PBEsol ΔSCF on r2SCAN geometries run on zinc-blende CdTe (F-43m), In on Cd's site next to interstitial H, charge 0, atom: Te with 3 Cd at 2.81 Å and 1 In at 3.57 Å, 2.5 Å from the defect (remark: such values missed their lab check, which had only other elements) finished: Te 3d XPS chemical shift relative to the defect-free host = -0.26 eV